Calculated properties

Task: estimate the r2SCAN+rVV10 result for pinacolborane adsorbed on amorphous SiO2 with 4.1 OH per nm² (1.45 nm² cell) (remark: not checked against measurements; one patch of a glass that a learned potential made; the slab has a lower form).
Answer: ΔE_ads for the molecularly adsorbed state (negative = stable) -1.01 eV

Task: estimate the rev-vdW-DF2 result for the reaction CH3OH* → CH3* + OH* on Ir(111) precovered with 1.9 (EtCp) per nm² (in-plane cell area 1.61 nm²) (remark: this method missed its lab check on clean surfaces' barriers).
Answer: energy barrier for the surface reaction from the adsorbed initial state 1.91 eV, Ea of the reverse step, with the products adsorbed apart as the reference 2.02 eV and ETS − E(gas-phase reactant) 1.33 eV

Task: estimate the HSE06 result for free-standing InSe monolayer with P at the In site (remark: a lower bound, as the guest's own compounds aren't counted; not checked against measurements).
Answer: E_f (q = 0), In-rich, μ_P from black P 2.42 eV and E_f (q = 0), Se-rich, μ_P from black P 1.13 eV

Task: estimate the DD-PBE0 on HSE06 geometries result for a Si vacancy (V_Si) in zincblende SiGe in F-43m (an ordered alloy, charge -1, spin 3/2, about Td symmetry, nucleus: Ge with 3 Si at 2.42 Å, with the most spin, mean of 4 alike) (remark: the isotropic part lacks core polarization).
Answer: isotropic ⁷³Ge hyperfine constant -66.3 MHz and anisotropic ⁷³Ge hyperfine coupling constant b (A∥ = a + 2b) -4.54 MHz

Task: estimate the RPBE//rev-vdW-DF2 result for the surface step CCHOH* + O* → CCHO* + OH* on the (0001) face of ruthenium (remark: the top lies below the separated reactants or products).
Answer: reaction barrier referenced to the separately adsorbed reactants 0.41 eV

Q: What does PBE0-D3(BJ)//ωB97X-D3(BJ) give for the gas-phase ion-pair formation e⁻ + TaHCl2 → TaCl2⁺ + H⁻ + e⁻ (remark: not checked against measurements)?
A: The thermochemical threshold Eth(0 K) is 10.15 eV.

Q: What does HSE06+D3(BJ)//r2SCAN+rVV10 give for a 4-atom Mo cluster on CH3-terminated Si(111), with one CH3 per top-layer Si atom (most stable configuration found, no reaction with the surface) (remark: the same calculation in r2SCAN+rVV10 missed its lab check; an atom lies within the surface; includes the cost of raising sunken adatoms to the surface; rests on an intact structure that is metastable against reacting with the surface)?
A: The average adatom–adatom binding energy per atom of the cluster, isolated-adatom reference (positive = attractive) is 0.01 eV.

Task: estimate the r2SCAN with spin–orbit coupling + Boltzmann transport with a constant relaxation time result for Tl2PdSe2 in Pbam (r2SCAN-relaxed structure, c < a < b) (remark: the same calculation in r2SCAN missed its lab check on Hall coefficients for a constant mean free path; without dispersion, so weakly bound layers or chains may lie too far apart; its Fermi surface is small, so slight doping could change this greatly; it has a gap, or nearly one, in some functional, so may be no metal; so anisotropic that a polycrystal's value can lie far from the mean).
Answer: weak-field ordinary Hall coefficient at 295 K with the magnetic field along the a axis -161 ×10⁻¹⁰ m³/C, ordinary low-field Hall coefficient RH for B ∥ b at 295 K (negative for electrons) -699 ×10⁻¹⁰ m³/C, ordinary weak-field Hall coefficient at 295 K with the field along the c axis (negative for electron-like carriers) -165 ×10⁻¹⁰ m³/C and directional mean of the ordinary Hall coefficient for ωcτ ≪ 1 at 295 K (RH < 0 for electrons) -342 ×10⁻¹⁰ m³/C

Task: estimate the r2SCAN+rVV10 result for the reaction Zn-O + H2O → Zn-OH + H-O of one molecule with one Zn-O bond in InGaZnO4 glass (at one 1.89 Å bond picked as typical, with the attacked Zn bonded to 4 O, and the leaving O to 2 Ga and 1 Zn at angles of 114° and 128° to the bond, with the molecule beside it, before it reacts) (remark: a learned potential made the glass; other bonds change too).
Answer: Bader effective charge of the Zn being attacked 1.29 e, QTAIM charge of the leaving O atom -1.30 e, AIM charge on the oxygen atom from the reactant molecule -1.36 e and Bader effective charge of the H atom that undergoes transfer 0.66 e

Q: What does r2SCAN+rVV10 give for the etch step *TiCl + *Cl → TiCl2(g) (the Ti is an adatom, and takes Cl from the terrace) on Ti(0001) at a terrace loading of 0.8 Cl/nm² (surface area of 1.19 nm² per cell) (remark: not checked against measurements; r2SCAN+rVV10's magnetism here may be an artefact; the open-shell product is less sure; the saddle may be that of another motion)?
A: The overall activation barrier including product desorption (maximum energy increase from any state to a subsequent one) is 4.69 eV.

Task: estimate the PBE0-D3(BJ)//ωB97X-D3(BJ) result for the gas-phase dissociative ionization e⁻ + MoCpCl(CO)2 → MoCpCl(CO)⁺ + CO + 2 e⁻ (remark: not checked against measurements; a ground state's spin is unsure).
Answer: thermochemical threshold Eth(0 K) 8.56 eV

Q: What does PBEsol give for the coincidence interface of RuAl(110) with N-terminated TiN(111) (13:21 lattice match, 11.3° rotation, strains of 1.7% and -1.2% in TiN) (remark: not checked against measurements; an idealized interface; its electronic or magnetic state is unsure)?
A: The cleavage work within the RuAl film or substrate, leaving its interfacial layer attached is 4.76 J/m².

Q: What does harmonic transition-state theory on RPBE//rev-vdW-DF2 give for the reaction CHCHCHCH* → CHCHCH* + CH* on N/Ti-terminated TiN(100)?
A: The log10(kf/s⁻¹) at 200 °C is -13.5, the log10(kf/s⁻¹) at 300 °C is -9.1, the log10(kf/s⁻¹) at 400 °C is -6.0 and the log10 of the reverse reaction rate per site in s⁻¹ at unit coverages and 300 °C is 5.3.

Q: What does r2SCAN+rVV10 give for layered hexagonal GaN alloyed with La (8.33% of the cation sublattice), flat layers imposed (on a wurtzite-phase (0001) template at -3% epitaxial strain, single quasirandom Ga44La4N48 supercell)?
A: The volume per cation is 25.90 Å3, the ratio of lattice constants c/a is 1.912 and the σin-plane, mean (+ tensile, − compressive) is -11.4 GPa.

Task: estimate the PBE0-D3(BJ)//ωB97X-D3(BJ) result for the gas-phase ion-pair formation e⁻ + Mo(NMe2)2 → Mo(NMe2)⁺ + NMe2⁻ + e⁻ (remark: not checked against measurements).
Answer: thermochemical threshold Eth(0 K) 8.78 eV

Q: What does rev-vdW-DF2 on r2SCAN+rVV10 geometries give for one Xe atom in amorphous Si4O5N2 (at one cell's lowest site, centred 3.17 Å from the nearest atom of the undisturbed glass, closest contact Xe to O 3.25 Å) (remark: not checked against measurements; a learned potential made the glass)?
A: The solution energy E_sol (gas-phase reference, negative = bound) is -0.11 eV.